Task: estimate the r²SCAN result for L12 CrPt3.
Answer: single-axis rms displacement u_rms (Cr, 298 K) 0.069 angstrom and single-axis rms displacement u_rms (Pt, 298 K) 0.065 angstrom

Task: estimate the r²SCAN with spin–orbit coupling result for electrons in NaCa4(BO3)3 (Ama2).
Answer: thermoelectric power at 600 K and a carrier density of 1e+18 cm⁻³ -513 uV/K, thermoelectric power at 600 K and a carrier density of 1e+19 cm⁻³ -317 uV/K and thermoelectric power at 600 K and a carrier density of 1e+20 cm⁻³ -140 uV/K

Task: estimate the r²SCAN+U result for MgMnGa2O6 (R3, rhombohedral).
Answer: √⟨u_c²⟩ of O at 298 K 0.069 angstrom and root-mean-square displacement of oxygen perpendicular to the c axis at 298 K 0.064 angstrom

Q: What does r²SCAN+U give for InCrSbO6 (P42nm) (at 300 K)?
A: The lattice component of thermal conductivity (κ_l) is 13 W m⁻¹ K⁻¹, the isotopically pure lattice thermal conductivity is 13 W m⁻¹ K⁻¹, the phonon thermal conductivity κ_ph in grains of size 100 nm is 8.0 W m⁻¹ K⁻¹, the lattice thermal diffusivity α_L is 4.8 mm²/s, the constant-volume heat capacity is 2.73 MJ/(m³ K) and the anharmonic phonon linewidth as a percentage of phonon frequency (weighted by heat capacity) is 1.5.

Task: estimate the HSE06 with spin–orbit coupling result for CB electrons in SrAg2GeSe4 (I222, orthorhombic).
Answer: thermoelectric power at 900 K and a carrier density of 1e+18 cm⁻³ -454 uV/K, thermoelectric power at 900 K and a carrier density of 1e+19 cm⁻³ -361 uV/K, thermoelectric power at 900 K and a carrier density of 1e+20 cm⁻³ -186 uV/K and thermoelectric power at 900 K and a carrier density of 1e+21 cm⁻³ -93 uV/K

Q: What does r²SCAN give for chromatite (CaCrO4)?
A: The phonon frequency ω of the mode with the highest Raman intensity is 938 cm^-1, the area percentage of the strongest Raman peak is 37, the Raman efficiency of the strongest peak is 390 ×10⁻⁹ per cm per sr, the spectrally integrated Raman efficiency (all bands) is 1000 ×10⁻⁹ per cm per sr and the isotropic average of the electronic dielectric tensor is 3.41.

Q: What does r²SCAN with spin–orbit coupling give for holes in K2CdCr2O8·2H2O (P-1)?
A: The thermoelectric power at 900 K and a carrier density of 1e+18 cm⁻³ is 776 uV/K, the thermoelectric power at 900 K and a carrier density of 1e+19 cm⁻³ is 577 uV/K, the thermoelectric power at 900 K and a carrier density of 1e+20 cm⁻³ is 379 uV/K and the thermoelectric power at 900 K and a carrier density of 1e+21 cm⁻³ is 186 uV/K.

Q: What does r²SCAN with spin–orbit coupling give for CB electrons in Sr2GeSe4 (Ama2, orthorhombic)?
A: The thermoelectric power at room temperature and a carrier density of 1e+18 cm⁻³ is -395 uV/K, the thermoelectric power at room temperature and a carrier density of 1e+19 cm⁻³ is -205 uV/K and the thermoelectric power at room temperature and a carrier density of 1e+20 cm⁻³ is -65 uV/K.

Q: What does HSE06 with spin–orbit coupling give for electrons in Ag2GeTe3 (Cc)?
A: The peak τ-scaled power factor σS²/τ at room temperature is 6.4 ×10¹⁰ W/(m K² s), the peak τ-scaled power factor σS²/τ at 600 K is 17 ×10¹⁰ W/(m K² s) and the peak τ-scaled power factor σS²/τ at 900 K is 24 ×10¹⁰ W/(m K² s).

Task: estimate the r²SCAN result for La3NbO7 (Cmcm, orthorhombic).
Answer: E_form -3.58 eV/atom

Q: What does r²SCAN give for La2O2(O2) (C2/m, monoclinic) (for T = 300 K)?
A: The κ_L along a in a single 100 nm grain is 5.6 W m⁻¹ K⁻¹, the single-grain lattice thermal conductivity κ_l (b axis, 100 nm grain) is 5.4 W m⁻¹ K⁻¹ and the grain-interior phonon thermal conductivity parallel to c at 100 nm grain size is 4.2 W m⁻¹ K⁻¹.

Task: estimate the r²SCAN result for K2Mg(H2P2O7)2·2H2O (P-1, triclinic).
Answer: calculated E_g (direct) 6.21 eV